Simulation summary

compound; symmetry; system; functional; result
YSc₂Al₉; P4/mmm, no. 123; spin-orbit: if heavy; phonons alone in r2SCAN, at 300 K; "phonon-limited resistivity at 300 K 7.46 μΩ cm; mean free path of electrons at 300 K in r2SCAN, with any correction for spin-orbit coupling 19.8 nm"
Mg₆Pt₃Sn; P4/mmm, no. 123; -; r2SCAN; net magnetic moment 0.00 μB per atom
BaIn₂Te₂; R3̄m, no. 166; -; rev-vdW-DF2; net magnetic moment 0.00 μB per atom
HfSiO4; I41/amd; -; MPB, on r2SCAN with the gap of HSE06; shortest wavelength at which a waveguide's dispersion is anomalous 505 nm
Li₂Ag₄O; P3̄m1, no. 164; -; a learned potential, on a structure that the potential relaxed and DFT didn't; "volume by a learned potential, on a structure that it relaxed and DFT didn't 13.47 Å³ per atom; formation energy by a learned potential, on a structure that it relaxed and DFT didn't -0.767 eV per atom; energy above rivals by a learned potential, on a structure that it relaxed and DFT didn't 129 meV per atom"
spinel CdAl₂O₄; -; -; GW (G₀W₀@r2SCAN); computed band gap 5.44 eV
GeSe2; P42/nmc; -; HSEsol; net magnetic moment 0.00 μB per atom
Ag2MgGeTe4; I-4; -; r2SCAN; "density 5.35 g/cm³; energy above competing phases 4 meV/atom; cohesive energy 2.88 eV/atom"
Ru₄TlSb₉Te₃; R3, no. 146; -; r2SCAN; volume 24.3 Å³ per atom
CsIn₂SbAs (001); Pmmn, no. 59; -; r2SCAN+rVV10; surface energy 0.29 J/m²
CuZn₂AlSe₄; I4̄2m, no. 121; carriers: electrons; PBEsol, with HSE06's band energies; "acoustic phonons' share of the electrons' resistance, to the nearest 5% 0.00 %; electrons' density-of-states mass on HSE06's bands 0.15 mₑ"
LiBe₂GaSe₄; I4̄, no. 82; -; r2SCAN+rVV10; "density 4.37 g/cm³; energy above competing phases 30 meV/atom; cohesive energy 3.87 eV/atom"